DFT results

According to HSE06, GaAlPN (space group Pmm2) (remark: doubtful) has a computed band gap of 0.4 eV. At the r²SCAN+rVV10 level, Pb₃Cl₃I₂Br (space group R3, rhombohedral) shows a computed band gap of 2.9 eV. At the GW (G0W0 from r²SCAN) level, ordered Zn₀.₅Hg₀.₅SnO₃ (space group R3, rhombohedral) (on the lattice of ZnHgPb2O6) shows a computed band gap of 1.1 eV. According to LDA, ordered Zn₀.₅Hg₀.₅PbO₃ (space group R3, rhombohedral) has a shear modulus (Hill average) of 46.35 GPa, a Young's modulus (Hill average) of 125.6 GPa, a highest zone-centre vibration of the computed cell of 561.0 cm⁻¹, an energy of mixing from ZnPbO3 and HgPbO3 in the R3c structure of 12.24 meV/atom, a Poisson's ratio (Hill average) of 0.355 and a longitudinal speed of sound in a polycrystal of 4.549 km/s. According to LDA, V₂MoS₅Te (space group P3m1, trigonal) has a net moment of 0.1 μB/atom. According to PBEsol, PtB (space group I4/mmm) (remark: without LO-TO splitting) has a top optical phonon of 965 cm-1. At the r2SCAN level, rutile VO₂ (space group P4₂/mnm, tetragonal) shows a density of states within about 0.2 eV of the Fermi level of 0.454 states/eV per atom, a spin polarisation near the Fermi level of 100 % and a largest spin moment on one atom of 0.960 μB. According to MACE-MPA-0 (machine-learned potential), Zr₃N (space group P6₃22, hexagonal) has a volume of 18 Å³/atom. At the HSE06 level, Mg₂NiCu₃ (space group R3̄m, rhombohedral) (on the lattice of Mg2IrCu3) shows a computed band gap of 0.0 eV. According to r2SCAN, Ta2WMo2 (space group I4mm) has a resistivity from phonons at 300 K (in the basal plane) of 4.907 μΩ cm, a resistivity from phonons at 300 K (along c) of 6.902 μΩ cm, an electron-phonon coupling constant λ of 0.251 and an electrons' mean free path at 300 K of 17.16 nm. At the BEEF-vdW level, DyTi₂Co₂ (space group I4/mmm, tetragonal) (-1.5% uniaxial strain along [100]) shows a density of states within about 0.2 eV of the Fermi level of 2.231 states/eV per atom, a spin polarisation near the Fermi level of -59.76 % and a largest spin moment on one atom of 4.586 μB. According to AM05, W₂B (space group I4/mcm, tetragonal) (-1.5% biaxial strain in the (110) plane) has a density of states within about 0.2 eV of the Fermi level of 0.568 states/eV per atom. At the r2SCAN level, TiAl3-type Pd₃In (space group I4/mmm, tetragonal) (+2.25% uniaxial strain along [110]) shows a computed band gap of 0.0 eV. According to r2SCAN, BaSrTiTe2Se2 (space group P21) (remark: doubtful: the cell and its end members may not have kept one structure) has an energy of mixing from BaSrTiSe4 and BaSrTiTe4 in the P21/m structure of 6.507 meV/atom. According to SevenNet-l3i5 (machine-learned potential), BaTa₂O₆ (space group P4/mmm, tetragonal) has a volume of 15 Å³/atom. According to WC, NiAu₂Zn (space group P4/mmm, tetragonal) has a computed band gap of 0.0 eV.